Simulation summary

1. hexagonal La₂O₃, Sc on the La site, charge -1, spin 1/2, about Cs symmetry, nucleus: Sc with 4 O at 2.00 to 2.02 Å, part of the defect, 3.52 Å from the atom with the most spin: HSE06 (remark: transition-metal guests' couplings missed their lab check; the cell is far too small for this state) principal ⁴⁵Sc hyperfine value (smallest in size) 10.7 MHz, principal ⁴⁵Sc hyperfine value (middle in size) 12.2 MHz, principal ⁴⁵Sc hyperfine value (largest in size) 12.3 MHz, core-polarization part of the isotropic ⁴⁵Sc hyperfine coupling -1.70 MHz
2. HfZrO₄ (Pc, monoclinic), Sc on the Hf site paired with Ta on the Hf site, polar orthorhombic phase, Hf and Zr in alternate (001) planes, charge +1, spin 1/2, about C1 symmetry, nucleus: Sc with 7 O at 2.11 to 2.42 Å, part of the defect, 2.16 Å from the atom with the most spin: HSE06 (remark: transition-metal guests' couplings missed their lab check) principal ⁴⁵Sc hyperfine value (smallest in size) -14.4 MHz, principal ⁴⁵Sc hyperfine value (middle in size) -14.7 MHz, principal ⁴⁵Sc hyperfine value (largest in size) -15.5 MHz, core-polarization part of the isotropic ⁴⁵Sc hyperfine coupling 1.41 MHz